Simulation summary

When Sr6La2Bi3Sb3 (strontium lanthanum bismuth antimonide) [C2] is calculated with DFT (r2SCAN), the shear modulus is 23 GPa and the Young's modulus is 58 GPa.
When Sc10As3Te3 [P-62m] is calculated with DFT-PBEsol, the calculated band gap is 0.00 eV.
When Sr4SeS3 [C2/m] is calculated with r2SCAN+rVV10, the net magnetic moment is 0.00 μB/atom.
When TlPt2Se3 (thallium platinum selenide) [P-3m1] is calculated with r2SCAN+rVV10, the formation energy is -0.50 eV/atom.